DFT results

pristine (0001) facet of Co, ordered monolayer of the thiol C18H38S (R-SH → RS* + ½ H2, R = octadecyl), coverage 5.44 molecules nm⁻², 2 per surface cell by BEEF-vdW on rev-vdW-DF2 geometries (remark: not checked against measurements) -> ΔE_rxn per molecule (vs uncoated surface + gas, negative if favourable) -2.34 eV, work function of the bare surface 5.14 eV
bare monoclinic ZrO2(001) substrate, ordered monolayer of the amine C18H39N (R-NH2 → RNH2*, R = octadecyl), coverage 3.73 molecules nm⁻², 1 per surface cell by rev-vdW-DF2 (remark: not checked against measurements; the surface may rebuild to a lower form) -> ΔE_rxn per molecule (vs uncoated surface + gas, negative if favourable) -2.88 eV, ΔE_rxn per unit area (vs uncoated surface + gas, negative if exothermic) -10.7 eV/nm²
bare rutile SnO2(110), ordered monolayer of the phosphonic acid C6H7O3P (R-PO(OH)2 → RPO3H* + H*, R = phenyl, H* on a surface anion), 2.33 molecules per nm², 1 per cell by r2SCAN+rVV10 on rev-vdW-DF2 geometries (remark: not checked against measurements; sensitive to the slab's thickness; protons moved, so the layer isn't quite the equation's product) -> ΔE_rxn per molecule (vs uncoated surface + gas, negative if favourable) -4.49 eV
bare TiN(100), ordered monolayer of the carboxylic acid C7H5F9O2 (R-COOH → RCOO* + ½ H2, R = 1H,1H,2H,2H-perfluorohexyl), 3.2 molecules per nm², 2 per cell by BEEF-vdW on rev-vdW-DF2 geometries (remark: not checked against measurements) -> ΔE_rxn per molecule (vs uncoated surface + gas, negative if favourable) -2.44 eV, work function of the bare surface 3.15 eV
pristine (110) facet of Ta, ordered monolayer of the carboxylic acid C3H6O2 (R-COOH → RCOO* + ½ H2, R = ethyl), coverage 3.72 molecules nm⁻², 2 per surface cell by BEEF-vdW on rev-vdW-DF2 geometries (remark: not checked against measurements; a carboxylate has bent over, and binds through its carbon too) -> ΔE_rxn per molecule (vs uncoated surface + gas, negative if favourable) -3.03 eV
bare GaN(10-10), ordered monolayer of the thiol C10H5F17S (R-SH → RS* + H*, R = 1H,1H,2H,2H-perfluorodecyl, H* on a surface anion), 2.03 molecules per nm², 1 per cell by optB88-vdW on rev-vdW-DF2 geometries (remark: not checked against measurements) -> ΔE_rxn per molecule (vs uncoated surface + gas, negative if favourable) -3.96 eV
pristine (111) facet of Rh, ordered monolayer of the phosphonic acid C2H7O3P (R-PO(OH)2 → RPO3H* + ½ H2, R = ethyl), coverage 3.22 molecules nm⁻², 1 per surface cell by rev-vdW-DF2 (remark: not checked against measurements) -> ΔE_rxn per molecule (vs uncoated surface + gas, negative if favourable) -1.60 eV, ΔE_rxn per unit area (vs uncoated surface + gas, negative if exothermic) -5.1 eV/nm², work function of the bare surface 5.46 eV
pristine (111) facet of Au, ordered monolayer of the alkyne C6H10 (R-C≡CH → RCC* + ½ H2, R = butyl), coverage 5.49 molecules nm⁻², 2 per surface cell by rev-vdW-DF2 (remark: not checked against measurements; without the herringbone reconstruction) -> ΔE_rxn per molecule (vs uncoated surface + gas, negative if favourable) -0.03 eV, ΔE_rxn per unit area (vs uncoated surface + gas, negative if exothermic) -0.2 eV/nm², work function of the bare surface 5.48 eV
pristine (111) facet of Pd, ordered monolayer of the carboxylic acid C19H38O2 (R-COOH → RCOO* + ½ H2, R = octadecyl), coverage 5.09 molecules nm⁻², 1 per surface cell by optB88-vdW on rev-vdW-DF2 geometries (remark: not checked against measurements; r2SCAN+rVV10's magnetism here may be an artefact) -> ΔE_rxn per molecule (vs uncoated surface + gas, negative if favourable) -2.35 eV
bare ZrN(100), ordered monolayer of the amine C8H19N (R-NH2 → RNH2*, R = octyl), 4.77 molecules per nm², 1 per cell by BEEF-vdW on rev-vdW-DF2 geometries (remark: not checked against measurements) -> ΔE_rxn per molecule (vs uncoated surface + gas, negative if favourable) -1.21 eV, work function of the bare surface 2.71 eV
pristine (110) facet of Cu, ordered monolayer of the thiol C6H6S (R-SH → RS* + ½ H2, R = phenyl), coverage 3.72 molecules nm⁻², 1 per surface cell by optB88-vdW on rev-vdW-DF2 geometries (remark: not checked against measurements; without the metal adatoms that real thiolates bind; a thicker slab binds a little more weakly) -> ΔE_rxn per molecule (vs uncoated surface + gas, negative if favourable) -1.94 eV
adsorbate-free RuAl(110), ordered monolayer of the alcohol C10H5F17O (R-OH → RO* + ½ H2, R = 1H,1H,2H,2H-perfluorodecyl), coverage 3.19 molecules nm⁻², 2 per surface cell by BEEF-vdW on rev-vdW-DF2 geometries (remark: not checked against measurements; r2SCAN+rVV10's magnetism here may be an artefact) -> ΔE_rxn per molecule (vs uncoated surface + gas, negative if favourable) -1.63 eV, work function of the bare surface 4.91 eV
adsorbate-free NiAl(110), ordered monolayer of the thiol C10H5F17S (R-SH → RS* + ½ H2, R = 1H,1H,2H,2H-perfluorodecyl), coverage 3.46 molecules nm⁻², 2 per surface cell by optB88-vdW on rev-vdW-DF2 geometries (remark: not checked against measurements) -> ΔE_rxn per molecule (vs uncoated surface + gas, negative if favourable) -2.19 eV
pristine (111) facet of Al, ordered monolayer of the thiol C11H24OS (R-SH → RS* + ½ H2, R = 11-hydroxyundecyl), coverage 4.84 molecules nm⁻², 1 per surface cell by rev-vdW-DF2 (remark: not checked against measurements; a thicker slab binds a little more weakly) -> ΔE_rxn per molecule (vs uncoated surface + gas, negative if favourable) -2.09 eV, ΔE_rxn per unit area (vs uncoated surface + gas, negative if exothermic) -10.1 eV/nm²
pristine (111) facet of Pt, ordered monolayer of the alkyne C12H5F17 (R-C≡CH → RCC* + ½ H2, R = 1H,1H,2H,2H-perfluorodecyl), coverage 3 molecules nm⁻², 1 per surface cell by BEEF-vdW on rev-vdW-DF2 geometries (remark: not checked against measurements) -> ΔE_rxn per molecule (vs uncoated surface + gas, negative if favourable) -1.64 eV, work function of the bare surface 5.92 eV
pristine (110) facet of Mo, ordered monolayer of the carboxylic acid C7H5F9O2 (R-COOH → RCOO* + ½ H2, R = 1H,1H,2H,2H-perfluorohexyl), coverage 3.58 molecules nm⁻², 1 per surface cell by optB88-vdW on rev-vdW-DF2 geometries (remark: not checked against measurements; a carboxylate has bent over, and binds through its carbon too) -> ΔE_rxn per molecule (vs uncoated surface + gas, negative if favourable) -3.00 eV
bare RuO2(110), ordered monolayer of the phosphonic acid C18H39O3P (R-PO(OH)2 → RPO3H* + H*, R = octadecyl, H* on a surface anion), 3.4 molecules per nm², 2 per cell by optB88-vdW on rev-vdW-DF2 geometries (remark: not checked against measurements; r2SCAN+rVV10's magnetism here may be an artefact; a proton has passed between the heads, so the equation gives their average form; without spin, though the layer may be magnetic) -> ΔE_rxn per molecule (vs uncoated surface + gas, negative if favourable) -5.19 eV
Ge(111), with one H on each top Ge atom, ordered monolayer of the alkene C6H12 (Ge-H* + R-CH=CH2 → Ge-CH2CH2R*, R = butyl), 4.81 molecules per nm², 2 per cell by optB88-vdW on rev-vdW-DF2 geometries (remark: not checked against measurements) -> ΔE_rxn per molecule (vs uncoated surface + gas, negative if favourable) -1.77 eV
bare Ru(0001), ordered monolayer of the phosphonic acid C18H39O3P (R-PO(OH)2 → RPO3* + H2, R = octadecyl), 4.54 molecules per nm², 2 per cell by optB88-vdW on rev-vdW-DF2 geometries (remark: not checked against measurements) -> ΔE_rxn per molecule (vs uncoated surface + gas, negative if favourable) -4.13 eV
clean rutile TiO2(110), ordered monolayer of the phosphonic acid C2H7O3P (R-PO(OH)2 → RPO3H* + H*, R = ethyl, H* on a surface anion), coverage 3.49 molecules nm⁻², 2 per surface cell by rev-vdW-DF2 (remark: not checked against measurements; sensitive to the slab's thickness; protons moved, so the layer isn't quite the equation's product) -> ΔE_rxn per molecule (vs uncoated surface + gas, negative if favourable) -2.44 eV, ΔE_rxn per unit area (vs uncoated surface + gas, negative if exothermic) -8.5 eV/nm²
bare monoclinic HfO2(001), ordered monolayer of the thiol C11H22S (R-SH → RS* + H*, R = undec-10-enyl, H* on a surface anion), 2.53 molecules per nm², 2 per cell by r2SCAN+rVV10 on rev-vdW-DF2 geometries (remark: not checked against measurements; the surface may rebuild to a lower form; includes a rearrangement of the surface) -> ΔE_rxn per molecule (vs uncoated surface + gas, negative if favourable) -2.60 eV
bare tetragonal SrTiO3(001), TiO2-ended, ordered monolayer of the carboxylic acid C7H6O2 (R-COOH → RCOO* + H*, R = phenyl, H* on a surface anion), coverage 4.95 molecules nm⁻², 3 per surface cell by r2SCAN+rVV10 on rev-vdW-DF2 geometries (remark: not checked against measurements) -> ΔE_rxn per molecule (vs uncoated surface + gas, negative if favourable) -2.31 eV
adsorbate-free TiC(100), ordered monolayer of the carboxylic acid C7H6O2 (R-COOH → RCOO* + ½ H2, R = phenyl), coverage 3.06 molecules nm⁻², 2 per surface cell by rev-vdW-DF2 (remark: not checked against measurements) -> ΔE_rxn per molecule (vs uncoated surface + gas, negative if favourable) -1.25 eV, ΔE_rxn per unit area (vs uncoated surface + gas, negative if exothermic) -3.8 eV/nm², work function of the bare surface 4.69 eV
adsorbate-free MgO(100), ordered monolayer of the alcohol C10H5F17O (R-OH → RO* + H*, R = 1H,1H,2H,2H-perfluorodecyl, H* on a surface anion), coverage 3.25 molecules nm⁻², 2 per surface cell by BEEF-vdW on rev-vdW-DF2 geometries (remark: not checked against measurements; protons moved, so the layer isn't quite the equation's product) -> ΔE_rxn per molecule (vs uncoated surface + gas, negative if favourable) -1.48 eV
bare wurtzite ZnO(10-10), ordered monolayer of the phosphonic acid C10H6F17O3P (R-PO(OH)2 → RPO3H* + H*, R = 1H,1H,2H,2H-perfluorodecyl, H* on a surface anion), 2.98 molecules per nm², 1 per cell by optB88-vdW on rev-vdW-DF2 geometries (remark: not checked against measurements) -> ΔE_rxn per molecule (vs uncoated surface + gas, negative if favourable) -4.53 eV
clean rutile GeO2(110), ordered monolayer of the thiol C8H18S (R-SH → RS* + H*, R = octyl, H* on a surface anion), coverage 3.74 molecules nm⁻², 2 per surface cell by rev-vdW-DF2 (remark: not checked against measurements; sensitive to the slab's thickness) -> ΔE_rxn per molecule (vs uncoated surface + gas, negative if favourable) -1.82 eV, ΔE_rxn per unit area (vs uncoated surface + gas, negative if exothermic) -6.8 eV/nm²
bare Mo2N(001) in its β phase, ordered monolayer of the phosphonic acid C4H11O3P (R-PO(OH)2 → RPO3H* + ½ H2, R = butyl), coverage 3.69 molecules nm⁻², 2 per surface cell by BEEF-vdW on rev-vdW-DF2 geometries (remark: not checked against measurements; r2SCAN+rVV10's magnetism here may be an artefact; the uncoated surface has a lower, rebuilt form; protons moved, so the layer isn't quite the equation's product) -> ΔE_rxn per molecule (vs uncoated surface + gas, negative if favourable) -2.91 eV
pristine (111) facet of Ni, ordered monolayer of the thiol C11H25NS (R-SH → RS* + ½ H2, R = 11-aminoundecyl), coverage 3.85 molecules nm⁻², 1 per surface cell by BEEF-vdW on rev-vdW-DF2 geometries (remark: not checked against measurements) -> ΔE_rxn per molecule (vs uncoated surface + gas, negative if favourable) -1.95 eV, work function of the bare surface 5.28 eV
adsorbate-free AlN(10-10), ordered monolayer of the carboxylic acid C13H26O2 (R-COOH → RCOO* + H*, R = dodecyl, H* on a surface anion), coverage 4.32 molecules nm⁻², 2 per surface cell by BEEF-vdW on rev-vdW-DF2 geometries (remark: not checked against measurements) -> ΔE_rxn per molecule (vs uncoated surface + gas, negative if favourable) -4.63 eV
bare (001) face of tetragonal W2N adopting the β-Mo2N structure, ordered monolayer of the thiol C12H26S (R-SH → RS* + ½ H2, R = dodecyl), coverage 5.46 molecules nm⁻², 1 per surface cell by BEEF-vdW on rev-vdW-DF2 geometries (remark: not checked against measurements; the uncoated surface has a lower, rebuilt form) -> ΔE_rxn per molecule (vs uncoated surface + gas, negative if favourable) -2.52 eV
diamond(111), with one H on each top C atom, ordered monolayer of the alkene C8H8 (C-H* + R-CH=CH2 → C-CH2CH2R*, R = phenyl), 3.65 molecules per nm², 1 per cell by optB88-vdW on rev-vdW-DF2 geometries (remark: not checked against measurements) -> ΔE_rxn per molecule (vs uncoated surface + gas, negative if favourable) -0.63 eV